First-principles data

LDA gives Cr3Se4 in C2/m (spins alternating (010) planes) an average DOS within approximately ±0.4 eV of the Fermi level of 0.510 states/eV per atom, a highest spin magnetic moment among all atomic sites of 3.111 Bohr magnetons and an energy referenced to the state obtained from a ferromagnetic (FM) initial guess of -30.40 meV per Cr atom. In experiments on Cr3Se4 (C2/m), the ordered moment is 3 μB (for Cr, 4.2 K, Cr II site).
PBE+D3(BJ) gives Mo1 S8 Ta1 W2 in Pmm2 (+2.4% [100] uniaxial strain, lateral dimensions fixed) an average DOS within approximately ±0.4 eV of the Fermi level of 0.217 states/eV per atom, a strain energy of 6.700 meV atom⁻¹ and a uniaxial stress (tension positive) of 5.140 GPa.
PBEsol predicts that C7 Ta6 Zr1 in R3̄m (under biaxial strain of -0.75% in the (0001) plane) has an average DOS within approximately ±0.4 eV of the Fermi level of 0.293 states/eV per atom, a strain energy of 2.538 meV atom⁻¹ and a mean in-plane normal stress in the tension-positive convention of -4.878 GPa.
PBE+D3(BJ) gives V3ReS6Se2 in P3m1 (on the lattice of Mo3ReS6Se2) an average DOS within approximately ±0.4 eV of the Fermi level of 0.575 states/eV per atom, a spin polarisation in the vicinity of the Fermi level of -13.03 % and a highest spin magnetic moment among all atomic sites of 0.756 Bohr magnetons.
AM05 gives O4 Ru1 Ti1 in P4̄2₁m (uniaxial [001] strain of -0.5%) an average DOS within approximately ±0.4 eV of the Fermi level of 0.523 states/eV per atom.
PBE gives Hf2 N4 Nb1 Ti1 in Pmn2₁ (under biaxial strain of -2% in the (001) plane) an average DOS within approximately ±0.4 eV of the Fermi level of 0.344 states/eV per atom, a strain energy of 17.43 meV atom⁻¹ and a mean in-plane normal stress in the tension-positive convention of -12.89 GPa.
TPSS gives As1 Ga1 In2 Sb2 in C2 (ordered, space group C2, 56% unlike pairs) an average DOS within approximately ±0.4 eV of the Fermi level of 0.497 states/eV per atom.
PBE gives Hf1 O4 V1 in Pmc2₁ an average DOS within approximately ±0.4 eV of the Fermi level of 0.188 states/eV per atom, a spin polarisation in the vicinity of the Fermi level of 88.18 % and a highest spin magnetic moment among all atomic sites of 1.144 Bohr magnetons.
PBE gives K1 O9 W3 in P6mm (uniaxial [0001] strain of +0.8%) an average DOS within approximately ±0.4 eV of the Fermi level of 0.130 states/eV per atom, a strain energy of 1.354 meV atom⁻¹ and a uniaxial stress (tension positive) of 4.073 GPa.
LDA gives TaNbN2 in P-6 an average DOS within approximately ±0.4 eV of the Fermi level of 0.139 states/eV per atom.
PBEsol gives Co3 S2 Sn2 in R3̄m (ISPIN = 1) an average DOS within approximately ±0.4 eV of the Fermi level of 0.581 states/eV per atom and a total energy with respect to the ferromagnetically initialised solution of 8.51 meV per Co atom.
TPSS predicts that TiMoN2 in P-6 has an average DOS within approximately ±0.4 eV of the Fermi level of 0.294 states/eV per atom.
r2SCAN predicts that C1 Mn1 O2 Sr1 in Pmmm (uniaxial [100] strain of +1%) has an average DOS within approximately ±0.4 eV of the Fermi level of 0.148 states/eV per atom and a highest spin magnetic moment among all atomic sites of 2.631 Bohr magnetons.
PBEsol predicts that ordered LaPd₂Ga₁.₅Al₁.₅ in P6/mmm (under biaxial strain of -1% in the (101̄0) plane) has an average DOS within approximately ±0.4 eV of the Fermi level of 0.440 states/eV per atom, a strain energy of 2.453 meV atom⁻¹ and a mean in-plane normal stress in the tension-positive convention of -2.178 GPa.
r2SCAN+rVV10 gives ordered NbSe₁.₅Te₀.₅ in P3m1 (ordered, space group P3m1, 20% unlike pairs) an average DOS within approximately ±0.4 eV of the Fermi level of 0.702 states/eV per atom.
SCAN predicts that Al8 Cu2 Ir1 Ni5 in Cmmm has an average DOS within approximately ±0.4 eV of the Fermi level of 0.345 states/eV per atom.
r2SCAN gives Cr1 Mn2 Se3 in C2/m an average DOS within approximately ±0.4 eV of the Fermi level of 0.341 states/eV per atom, a spin polarisation in the vicinity of the Fermi level of -94.48 % and a highest spin magnetic moment among all atomic sites of 4.094 Bohr magnetons.
PBE+D3(BJ) gives ordered Hf₀.₇₅Ti₀.₂₅Te₂ in P2/m ((001) biaxial strain, ε_∥ = +1.5%, ε_⊥ = 0) an average DOS within approximately ±0.4 eV of the Fermi level of 0.328 states/eV per atom, a strain energy of 3.647 meV atom⁻¹ and a mean in-plane normal stress in the tension-positive convention of 1.420 GPa.
PBEsol gives B3 Co4 in C2/c an average DOS within approximately ±0.4 eV of the Fermi level of 0.957 states/eV per atom.
r2SCAN predicts that Co3PdSi8 in C2/m has an average DOS within approximately ±0.4 eV of the Fermi level of 0.257 states/eV per atom.
PBEsol gives Co1 Fe6 Ni5 in P4/mmm (remark: doubtful: the average over energy may be far from the value at the Fermi level itself, and can even change the other way) an average DOS within approximately ±0.4 eV of the Fermi level of 0.889 states/eV per atom.
optB86b-vdW predicts that δ-MoN in P6₃mc (under biaxial strain of +0.8% in the (0001) plane) has an average DOS within approximately ±0.4 eV of the Fermi level of 0.383 states/eV per atom.
r2SCAN gives Cd3Cu4O7 in Imm2 an average DOS within approximately ±0.4 eV of the Fermi level of 0.189 states/eV per atom, a spin polarisation in the vicinity of the Fermi level of -19.38 % and a highest spin magnetic moment among all atomic sites of 0.553 Bohr magnetons.
AM05 predicts that As10 Ba3 Hf3 Mg2 in Amm2 (lattice parameters set to Ba₃Mg₂Hf₃Sb₁₀ values) has an average DOS within approximately ±0.4 eV of the Fermi level of 0.389 states/eV per atom.